{"compound": "Li3AsO4", "space_group": "P-43n, cubic", "system": "(001) plane strained biaxially by -1.5%", "method": "GGA-PBEsol", "electron effective mass m* [mₑ]": 0.58}
{"compound": "BiCu2SbS2Cl4", "space_group": "Amm2, orthorhombic", "method": "LDA", "calculated smallest direct gap [eV]": 0.529}
{"compound": "AuTi5", "space_group": "P4/mmm, tetragonal", "method": "GGA-PBEsol", "ρ [g/cm³]": 7.281, "avg. NN distance r_NN [angstrom]": 2.831, "lattice parameter a [angstrom]": 2.903, "lattice constant c [angstrom]": 11.81, "average distance from the Au site to its 8 nearest neighbors [angstrom]": 2.841}
{"compound": "2H-CuYO2", "system": "(10-10) plane strained biaxially by +2.4%", "method": "HSE", "calculated smallest direct gap [eV]": 4.138}
{"compound": "MnCa2Br6", "space_group": "R-3, rhombohedral", "method": "r2SCAN+rVV10", "volume [Å³/atom]": 30}
{"compound": "AlAg7", "space_group": "Fm-3m, cubic", "method": "SG4", "K_0 [GPa]": 120}
{"compound": "Ge3Si2C", "space_group": "P3m1, trigonal", "system": "pressurized to 2 GPa", "method": "HSE", "calculated bandgap energy [eV]": 0.0}
{"compound": "AsOF", "space_group": "P21, monoclinic", "system": "P1 starting geometry", "method": "vdW-DF3-opt2", "total energy with respect to the P21 structure [meV/atom]": 0.00}
{"compound": "FeGa", "space_group": "Pm-3m, cubic", "method": "LAK", "remark": "doubtful: it relaxed to a cell whose proportions differ from the given one's by over 8%", "calculated bandgap energy [eV]": 0.0}
{"compound": "Co8Cr", "space_group": "I4/mmm, tetragonal", "method": "r²SCAN", "ρ [g/cm³]": 8.643, "avg. NN distance r_NN [angstrom]": 2.429, "lattice parameter a [angstrom]": 7.536, "lattice constant c [angstrom]": 3.542, "average distance from the Co site to its 12 nearest neighbors [angstrom]": 2.504}
{"compound": "AlCrLa2O6", "space_group": "P4/mmm, tetragonal", "method": "mTASK", "remark": "not the ground state", "largest local magnetic moment (spin contribution) [μ_B]": 2.956}
{"compound": "Ag7Ge", "space_group": "Fm-3m, cubic", "system": "in the unit cell of Pd7Ge", "method": "OFR2", "density of states N(E) averaged over approximately E_F ± 0.2 eV [states/eV per atom]": 0.238}